First-principles data

Task: estimate the DFT-PBEsol result for Bi1 Ge2 P3 Zn2 (space group C2).
Answer: bulk modulus B_0 69 GPa

Task: estimate the PET-OMat-S (machine-learned potential) result for Zr2AlSiGe (space group Imm2).
Answer: bulk modulus B_0 119 GPa

Task: estimate the PET-OMAD-S (machine-learned potential) result for Ca2PdAu (space group Amm2).
Answer: bulk modulus B_0 52 GPa

Q: What does DFT-PBEsol give for MgGa2Se4 (space group P-42m)?
A: The bulk modulus B_0 is 41 GPa.

Task: estimate the DFT-PBEsol result for Ga4 Ni2 Y1 (space group I4/mmm).
Answer: bulk modulus B_0 115 GPa

Q: What does DFT-HSE06 give for Pt1 Ti1 Y1 (space group P4/nmm)?
A: The bulk modulus B_0 is 113 GPa.

Task: estimate the DFT-r2SCAN result for Cd1 La1 Si1 (space group P6₃/mmc).
Answer: bulk modulus B_0 71 GPa

Task: estimate the DFT-PBEsol result for As2 Mg1 (space group I4₁22).
Answer: bulk modulus B_0 41 GPa

Q: What does DFT-PBEsol give for Ca2 Mg1 O4 Sr1 (space group Cmmm)?
A: The bulk modulus B_0 is 114 GPa.

Task: estimate the DFT-PBEsol result for Al6 Cu2 Fe3 Ru1 (space group I4mm).
Answer: bulk modulus B_0 172 GPa

Q: What does DFT-HSE06 give for Lu3Ni2Au (space group P4/mmm)?
A: The bulk modulus B_0 is 96 GPa.

Q: What does MACE-MPA-0+D3(BJ) (machine-learned potential) give for S3 Se3 Ti1 Zr2 (space group P3m1)?
A: The bulk modulus B_0 is 42 GPa.

Task: estimate the PET-OMAD-S (machine-learned potential) result for Ge3 Hf1 O8 (space group C2/m).
Answer: bulk modulus B_0 222 GPa

Q: What does DFT-PBEsol give for Hf2TaC3 (space group I4/mmm)?
A: The bulk modulus B_0 is 280 GPa.

Task: estimate the PET-OMAD-S (machine-learned potential) result for MoNi2Al (space group P4/mmm).
Answer: bulk modulus B_0 204 GPa

Task: estimate the DFT-PBEsol result for Al2 Ca1 O6 Zr1 (space group R3).
Answer: bulk modulus B_0 166 GPa

Q: What does DFT-PBEsol give for Ba1 N1 Sn1 (space group P4₂/mmc)?
A: The bulk modulus B_0 is 56 GPa.

Task: estimate the PET-OMat-S (machine-learned potential) result for Cu1 Ni1 Si1 Sr1 (space group P6₃mc).
Answer: bulk modulus B_0 70 GPa

Q: What does PET-OMat-S (machine-learned potential) give for Y3AgZn3Si2 (space group P-62m)?
A: The bulk modulus B_0 is 82 GPa.

Task: estimate the MACE-MPA-0 (machine-learned potential) result for Ge1 Mo2 Si3 (space group Cm).
Answer: bulk modulus B_0 224 GPa

Task: estimate the PET-OMAD-S (machine-learned potential) result for Mg2Zn3S2Se3 (space group R3m).
Answer: bulk modulus B_0 59 GPa

In the lab, Cu1 In1 S2 (chalcopyrite, I-42d) shows a bulk modulus of 71.1 GPa.
Task: estimate the DFT-PBEsol result for Cu1 In1 S2 (space group R3m).
Answer: bulk modulus B_0 71 GPa

Task: estimate the PET-OMAD-S (machine-learned potential) result for As1 Ru1 Ta1 (space group F-43m).
Answer: bulk modulus B_0 166 GPa

Q: What does DFT-HSE06 give for Ti2NbSi2 (space group P4/mbm)?
A: The bulk modulus B_0 is 175 GPa.